Within DD-RSH-CAM, a vanadium substitutional on Ho in Ho₂Si₄CN₆ (space group P2₁/c, no. 14) (crystallographic site 4e, x/a = 0.16, y/b = 0.09, z/c = 0.42) (remark: 4f levels left out) is found to have a (1+/0) donor level above the valence band of 0.61 eV.
F(O) in V₂O₅ (space group Pnma, no. 62) (Wyckoff 4c, x = 0.29, y = 0.25, z = 0.88) was studied in DD-RSH-CAM, where its (1+/0) donor level above the valence band equals 2.55 eV and its (1+/0) donor level below the conduction band equals 2.37 eV.
Within r2SCAN with HSE06 band edges, interstitial O in AlVO4 (space group P-1) is found to have a (3+/2+) triple donor level above the valence band of 0.33 eV and a (2+/1+) double donor level above the valence band of 0.47 eV.
Within hybrid DFT (HSE06), Mg on Al's site next to a vacancy of O in rhombohedral LaAlO3 (space group R-3c) (remark: a level of Mg_Al–v_O may be missing) is found to have a (2+/1+) double donor level above the valence band of 0.13 eV, a (2+/1+) double donor level below the conduction band of 5.33 eV, a (1+/0) donor level above the valence band of 3.65 eV, a (1+/0) donor level below the conduction band of 1.82 eV, a (0/1−) acceptor level above the valence band of 4.14 eV and a (0/1−) acceptor level below the conduction band of 1.33 eV.